First-principles data

Cd2HfO6Sn (P4/mmm, No. 123), in the unit cell of Sr2HfSnO6 / GGA-PBE / computed energy gap 0.0 eV
Ni2PdPtSi4 (Pm, No. 6), (010)-plane biaxial strain: -3.6% / RPBE / computed energy gap 0.0 eV
SnHf2SiO8 (Pmmn) / SevenNet-l3i5 (machine-learned potential) / E_form -2.7 eV/atom
SeTeW, nanosheet, both in-plane lattice constants changed by +0.8% / Stillinger-Weber (force field) / lowest q = 0 optical phonon frequency ν_opt (minus sign if imaginary) 130.5 cm-1
CdLi2Pb (F-43m, No. 216) / GGA-PBE / D(E) averaged from about 0.2 eV below to about 0.2 eV above EF 0.172 states/eV per atom
TiNbSi4 (Amm2) / GGA-PBEsol / ρ 4.909 g/cm³ / mean nearest-neighbor separation 2.502 Å / cell length a 3.575 Å / unit cell dimension b 3.523 Å / unit-cell edge length c 13.60 Å / average nearest-neighbor distance at the 10-coordinate Nb site 2.698 Å
BeGeP2 (I-42d, No. 122), +3% [001] uniaxial strain, lateral dimensions fixed / GGA-PBEsol (remark: without LO-TO splitting) / ω_max(Γ) 588 cm-1
Ag5FBr4 (I4/mmm) / GGA-PBEsol / volume per atom 23 Å³/atom